Computed values

r²SCAN gives K2NiF4-type barium orthostannate a static permittivity of 17.3.